First-principles data

With rev-vdW-DF2, we obtain for an ordered monolayer of the phosphonic acid C11H25O3P (R-PO(OH)2 → RPO3H* + H*, R = undecyl, H* on a surface anion) on bare (10-10) surface of GaN (2.43 molecules per nm², 2 per cell) (remark: this kind of calculation missed its lab check; protons moved, so the layer isn't quite the equation's product) a monolayer thickness (top atom of the uncoated surface to top atom of the molecules, excluding H) of 9.1 Å.
With rev-vdW-DF2, we obtain for an ordered monolayer of the phosphonic acid C11H25O3P (R-PO(OH)2 → RPO3H* + ½ H2, R = undecyl) on bare Rh(111) (3.22 molecules per nm², 1 per cell) (remark: this kind of calculation missed its lab check) a monolayer thickness (top atom of the uncoated surface to top atom of the molecules, excluding H) of 12.1 Å.